Task: estimate the optB88-vdW//r²SCAN+rVV10 result for MoCl5 adsorbed on a full inhibitor layer of aniline (bound by aniline → C6H6N* + H*; 1.4 per nm²) on dehydrated amorphous SiO₂ with 1.4 free OH groups per nm² and strained, exposed Si atoms (A = 1.45 nm² per cell) (remark: not checked against measurements; one patch of a glass that a learned potential made; the slab has a lower form).
Answer: adsorption energy of the intact molecule, negative when bound -1.22 eV

Q: What does HSE06 ΔSCF on r²SCAN geometries give for an In atom (neighbours O at 2.04, 2.04, 2.12 and 2.15 Å; nearest metal Ga at 2.94 Å; 2.48 Å from the defect) at an O vacancy (charge +2; the missing O was bonded to 2 In and 2 Zn; nearest metals Zn at 2.0 Å, In at 2.2 Å, In at 2.5 Å, Zn at 2.6 Å and Ga at 3.1 Å) in amorphous-phase InGaZnO₄ (remark: not checked against measurements; a learned potential made the glass; includes a lasting rearrangement of the glass; without the cell's charged background, about 0.2 eV higher per unit of positive charge)?
A: The In 3d chemical shift in binding energy, referenced to the average of all In sites in the defect-free film is 0.90 eV.